Computed values

- orthorhombic AlGaNaAsTe2 [Pmm2]: r²SCAN+rVV10 E_b (hydrogenic donor) 20.4 meV, donor Bohr radius 23.7 Å, static permittivity ε_s in the screened Coulomb potential of a point charge 14.8
- tetragonal SrTl4TeSe2 [I4/mcm]: r²SCAN+rVV10 E_b (hydrogenic donor) 1.6 meV, donor Bohr radius 111.8 Å, static permittivity ε_s in the screened Coulomb potential of a point charge 39.3
- orthorhombic Cu2Pb6SrS8 [C222]: r2SCAN E_b (hydrogenic donor) 0.3 meV, donor Bohr radius 258.8 Å, static permittivity ε_s in the screened Coulomb potential of a point charge 112.1
- orthorhombic HfGe2O6 [Pbcn]: r2SCAN E_b (hydrogenic donor) 27.2 meV, donor Bohr radius 16.4 Å, static permittivity ε_s in the screened Coulomb potential of a point charge 16.0
- MgHg4S5 [I-4]: r²SCAN+rVV10 E_b (hydrogenic donor) 4.0 meV, donor Bohr radius 105.6 Å, static permittivity ε_s in the screened Coulomb potential of a point charge 17.0
- trigonal CuLuS2 [P3m1]: r2SCAN E_b (hydrogenic donor) 81.5 meV, donor Bohr radius 6.4 Å, static permittivity ε_s in the screened Coulomb potential of a point charge 13.8
- SrPb6Cu2Se2S6 [P1]: r2SCAN E_b (hydrogenic donor) 0.4 meV, donor Bohr radius 160.4 Å, static permittivity ε_s in the screened Coulomb potential of a point charge 102.8
- monoclinic InCuTeS [Cc]: r²SCAN+rVV10 E_b (hydrogenic donor) 5.8 meV, donor Bohr radius 91.2 Å, static permittivity ε_s in the screened Coulomb potential of a point charge 13.5
- monoclinic CdMgSrP2 [P21/m]: r2SCAN E_b (hydrogenic donor) 45.2 meV, donor Bohr radius 9.8 Å, static permittivity ε_s in the screened Coulomb potential of a point charge 15.1
- spinel CdIn2Se4 [Fd-3m]: r²SCAN+rVV10 E_b (hydrogenic donor) 5.0 meV, donor Bohr radius 100.3 Å, static permittivity ε_s in the screened Coulomb potential of a point charge 14.2
- tetragonal In7Li3P8 [I-4m2]: r²SCAN+rVV10 E_b (hydrogenic donor) 7.5 meV, donor Bohr radius 71.3 Å, static permittivity ε_s in the screened Coulomb potential of a point charge 13.6
- rhombohedral Na2GeTeO6 [R3]: r2SCAN E_b (hydrogenic donor) 159.76 meV, donor Bohr radius 6.3 Å, static permittivity ε_s in the screened Coulomb potential of a point charge 7.5
- tetragonal ZrBaSeS2 [P4/mbm]: r²SCAN+rVV10 E_b (hydrogenic donor) 1.3 meV, donor Bohr radius 73.0 Å, static permittivity ε_s in the screened Coulomb potential of a point charge 69.3
- monoclinic Ga2TlKS4 [C2/c]: r²SCAN+rVV10 E_b (hydrogenic donor) 18.9 meV, donor Bohr radius 21.7 Å, static permittivity ε_s in the screened Coulomb potential of a point charge 18.4
- tetragonal SnGaInZnAs2P2 [P-421m]: r²SCAN+rVV10 E_b (hydrogenic donor) 4.7 meV, donor Bohr radius 113.4 Å, static permittivity ε_s in the screened Coulomb potential of a point charge 13.6
- hexagonal Sc4Au3AgO8 [P63/mmc]: r2SCAN E_b (hydrogenic donor) 61.0 meV, donor Bohr radius 8.7 Å, static permittivity ε_s in the screened Coulomb potential of a point charge 13.2
- cubic BeCd3Se4 [P-43m]: r²SCAN+rVV10 E_b (hydrogenic donor) 21.6 meV, donor Bohr radius 34.7 Å, static permittivity ε_s in the screened Coulomb potential of a point charge 9.6
- Mg2Hg7Se2S7 [Imm2]: r²SCAN+rVV10 E_b (hydrogenic donor) 3.2 meV, donor Bohr radius 127.8 Å, static permittivity ε_s in the screened Coulomb potential of a point charge 17.5
- Y2O2Te [P-3m1]: r2SCAN E_b (hydrogenic donor) 51.0 meV, donor Bohr radius 9.7 Å, static permittivity ε_s in the screened Coulomb potential of a point charge 14.5
- monoclinic SrGeN2 [P21/c]: r2SCAN E_b (hydrogenic donor) 20.46 meV, donor Bohr radius 21.4 Å, static permittivity ε_s in the screened Coulomb potential of a point charge 16.5
- cubic ordered Mg0.25Cd0.75S [Pm-3m]: r²SCAN+rVV10 E_b (hydrogenic donor) 6.3 meV, donor Bohr radius 46.8 Å, static permittivity ε_s in the screened Coulomb potential of a point charge 24.4
- tetragonal Ga2ZnSe2S2 [P-421m]: r2SCAN E_b (hydrogenic donor) 33.1 meV, donor Bohr radius 23.2 Å, static permittivity ε_s in the screened Coulomb potential of a point charge 9.4
- monoclinic YPb2SbO6 [C2/c]: r2SCAN E_b (hydrogenic donor) 4.4 meV, donor Bohr radius 36.1 Å, static permittivity ε_s in the screened Coulomb potential of a point charge 44.9
- rhombohedral Bi3SrRaK3S8 [R-3m]: r²SCAN+rVV10 E_b (hydrogenic donor) 2.2 meV, donor Bohr radius 50.9 Å, static permittivity ε_s in the screened Coulomb potential of a point charge 75.5